DFT results

Crystal; Symmetry; Theory; Calculated minimum vertical gap between the valence and conduction bands [eV]
TlV3O12Se2; P6_3; HSE06; 4.01